## Li3GdN2 (space group Ia-3)
r2SCAN results
K0: 83 GPa

## Sc3LaGe2 (space group P4/nmm)
r2SCAN results
K0: 69 GPa

## Al3FeSb4 (space group P-4m2)
r2SCAN results
K0: 55 GPa

## CoFe9Mn3 (space group P1)
r2SCAN results
K0: 131 GPa

## CdMgTeSe (space group R3m)
r2SCAN+rVV10 results
K0: 45 GPa

## In4Pt3Cs (space group P4/mmm)
r2SCAN results
K0: 21 GPa

## Sr4BaNaGeSe5 (space group Amm2)
r2SCAN results
K0: 37 GPa

## AlZnMn2Cs2As4 (space group C222)
r2SCAN results
K0: 32 GPa

## AlNb3C2 (space group P-3m1)
LDA results
K0: 217 GPa

## Ta2NaN3 (space group P-3m1)
r2SCAN results
K0: 175 GPa

## Ti8LaCa6LiO24 (space group Pm)
r2SCAN results
K0: 160 GPa

## Ba2Na3KO4 (space group P21/m)
r2SCAN+rVV10 results
K0: 56 GPa

## beta-MoSi2
r2SCAN results
K0: 222 GPa
experiment: MoSi2 (I4/mmm): bulk modulus = 210 GPa

## Hf2ZnMgN4 (space group R3m)
r2SCAN results
K0: 191 GPa

## LiGeSi2As3 (space group P63/m)
r2SCAN+rVV10 results
K0: 23 GPa

## Ca2BCN (space group Cmcm)
r2SCAN results
K0: 88 GPa

## In16AuBa24P31 (space group P1)
r2SCAN results
K0: 43 GPa

## Mo3LiB8 (space group C2/m)
r2SCAN results
K0: 272 GPa

## Ta5AuBiAg5Cs12Te20Se4 (space group C2)
r2SCAN results
K0: 12 GPa

## Ni8GaAl (space group R-3m)
r2SCAN results
K0: 206 GPa

## HfSiTe (space group I4/mmm)
r2SCAN+D4 results
K0: 49 GPa

## Ag2BaSiS4 (space group I222)
r2SCAN+rVV10 results
K0: 52 GPa

## Pd2VO6 (space group P42/mnm)
r2SCAN results
K0: 234 GPa

## RhTe (space group P63/mmc)
r2SCAN+rVV10 results
K0: 141 GPa

## Al2Co4Be2O11 (space group C2/c)
PBEsol results
K0: 206 GPa

## Nd18BaTe21 (space group P-62m)
r2SCAN+rVV10 results
K0: 43 GPa

## Cs2Ga2O7B2 (space group P321)
r2SCAN results
K0: 55 GPa

## La4CaTe4 (space group I4/m)
r2SCAN results
K0: 43 GPa

## (C16H17ONSe)(C16H17O2N) (space group P1)
r2SCAN+D4 results
K0: 10 GPa

## Nb3Ni2Si (space group Fd-3m)
r2SCAN results
K0: 199 GPa

## Hf2ScHgN2 (space group P63/mmc)
r2SCAN results
K0: 173 GPa

## NaCa4B3N6 (space group R-3m)
r2SCAN results
K0: 96 GPa